InGaZnO4 quenched into the amorphous state at 270 K ps⁻¹, Ga atom (neighbours O at 1.83, 1.85, 1.85 and 1.86 Å; nearest metal Zn at 3.13 Å; 3.06 Å from the defect) at interstitial H (charge 0; as H on metal; nearest metals Zn at 1.7 Å, In at 2.1 Å, Ga at 2.7 Å, Zn at 2.8 Å and Ga at 3.0 Å) by HSE06 on r2SCAN geometries (remark: a learned potential made the glass; the structure isn't a minimum in HSE06; this form is never the stable one in HSE06) => s-orbital spin population in the atom's PAW sphere -0.001 electrons, p contribution to the atom's net spin in its projector augmented-wave (PAW) sphere -0.003 electrons, net spin of d character in the atom's projector augmented-wave sphere 0.001 electrons